Zn2AlTe4 (space group P-42m), Mn substituting for Zn, 1 in 8
functional: DFT-PBEsol
DOS within ~0.4 eV of EF: 0.449 states/eV per atom
electron spin polarization in an energy window around EF: 20.58 %
total magnetic moment per cell: 2.457 μ_B
maximum spin magnetic moment on a single atom: 3.398 μ_B

LaNiGe3 (space group I4mm), Si substituting for Ge (5-fold site), 1 in 15
functional: DFT-PBEsol
DOS within ~0.4 eV of EF: 0.278 states/eV per atom

VPd4Ni3Ge4 (space group Amm2), neutral native vanadium interstitial, supercell size: 36 atoms
functional: DFT-PBEsol
DOS within ~0.4 eV of EF: 0.608 states/eV per atom
electron spin polarization in an energy window around EF: -0.87 %
total magnetic moment per cell: 0.623 μ_B
maximum spin magnetic moment on a single atom: 0.203 μ_B

MgHf4S8 (space group C2/m)
functional: DFT-r2SCAN
DOS within ~0.4 eV of EF: 0.338 states/eV per atom

Zr3Al2O (space group P4132)
functional: DFT-r2SCAN
DOS within ~0.4 eV of EF: 0.469 states/eV per atom

Ti2AlC MAX phase (space group P63/mmc)
functional: DFT-r2SCAN
DOS within ~0.4 eV of EF: 0.341 states/eV per atom

Ta4Mo4S2Se13I (space group Cm)
functional: DFT-r2SCAN
DOS within ~0.4 eV of EF: 0.411 states/eV per atom

In6AlP3As4 (space group Cm), neutral antisite Al on the As sublattice (Al_{As}) (site 3 of 4), supercell size: 42 atoms
functional: DFT-HSE06
DOS within ~0.4 eV of EF: 0.339 states/eV per atom

CaIrAl4Si2 (space group P4/mmm), Mg at the Ca position (Mg_{Ca}), 1 of 4 replaced
functional: rMS-RPBEl
DOS within ~0.4 eV of EF: 0.208 states/eV per atom

Ba2CoPtO6 (space group Fm-3m)
functional: r²SCAN+rVV10
remark: not the ground state
DOS within ~0.4 eV of EF: 0.498 states/eV per atom
electron spin polarization in an energy window around EF: -91.20 %
maximum spin magnetic moment on a single atom: 2.959 μ_B

Mo2Pt4Ni3 (space group C2/m)
functional: rVV10
DOS within ~0.4 eV of EF: 0.724 states/eV per atom

LaRu2Sb2 (space group Cmme), Mn at the Ru position (Mn_{Ru}) (5-fold site), 1 of 12 replaced
functional: DFT-PBEsol
DOS within ~0.4 eV of EF: 0.672 states/eV per atom
electron spin polarization in an energy window around EF: -9.42 %
total magnetic moment per cell: 2.72 μ_B
maximum spin magnetic moment on a single atom: 2.624 μ_B

Pt2AgGa2 (space group P4/mbm)
functional: r²SCAN+SOC
DOS within ~0.4 eV of EF: 0.219 states/eV per atom

W4C3Si (space group P63/mmc)
functional: MS2
DOS within ~0.4 eV of EF: 0.576 states/eV per atom

CuNi5Te8 (space group I-4m2)
functional: AM05
DOS within ~0.4 eV of EF: 0.644 states/eV per atom

PtCu (space group Pmc21), Au at the Pt position (Au_{Pt}) (next to 9 Cu and 3 Pt), 1 of 12 replaced
functional: r²SCAN+SOC
DOS within ~0.4 eV of EF: 0.640 states/eV per atom

TiPdTe4 (space group P-3m1), Ni substituting for Pd, 1 in 4
functional: HSEsol
DOS within ~0.4 eV of EF: 0.450 states/eV per atom

Hf3Ta2S5Se5 (space group P3m1), neutral Cu interstitial (Cu_{i}), supercell size: 45 atoms
functional: HISS
DOS within ~0.4 eV of EF: 0.300 states/eV per atom

CoNiSi4 (space group Pmmn)
functional: TPSS
DOS within ~0.4 eV of EF: 0.195 states/eV per atom

SrAg3Ga2 (space group C2/m)
functional: DFT-PBEsol
DOS within ~0.4 eV of EF: 0.442 states/eV per atom
isotropic shear modulus μ (Hill approximation): 19.09 GPa
VRH-averaged elastic modulus E: 52.12 GPa
Poisson's ratio (Hill): 0.365
polycrystalline P-wave velocity: 3.490 km s⁻¹
shear sound speed (polycrystalline): 1.611 km s⁻¹

MnCo5Ni2 (space group P4/mmm), neutral vacant Co site (Va_{Co}) (next to 8 Co and 4 Ni), supercell size: 32 atoms
functional: EV93
DOS within ~0.4 eV of EF: 1.086 states/eV per atom
electron spin polarization in an energy window around EF: -59.16 %
total magnetic moment per cell: 51.05 μ_B
maximum spin magnetic moment on a single atom: 3.303 μ_B

Ta6Ga5 (space group P63/mmc), Cd substituting for Ga (next to 8 Ta), 1 in 20
functional: DFT-r2SCAN
DOS within ~0.4 eV of EF: 0.417 states/eV per atom

TaTi3Ru4Ni4Pt4 (space group Immm)
functional: DFT-r2SCAN
DOS within ~0.4 eV of EF: 0.818 states/eV per atom
mixing energy relative to TaRuNiPt and TiRuNiPt in the Pmmm structure: -3.594 meV atom⁻¹

Sr2CuO2BrI (space group I4mm)
functional: BEEF-vdW
DOS within ~0.4 eV of EF: 0.201 states/eV per atom